crystal & space group & system & theory & remark & ⁷⁵As isotropic hfcc [MHz] & axial component T of the As-75 hyperfine tensor (A∥ = a_iso + 2T) [MHz] \\
\hline
zinc-blende gallium arsenide & #216 & vacancy–Te complex (VGa–TeAs), charge -1, spin 1/2, about Cs symmetry, nucleus: As with 3 Ga at 2.42 to 2.45 Å, 3.68 Å from the atom with the most spin, mean of 2 alike & r2SCAN on HSE06 geometries & sensitive to the k-mesh; the isotropic part lacks core polarization; in a test radical the isotropic part was over 25% off the all-electron value & 101 & 16.6 \\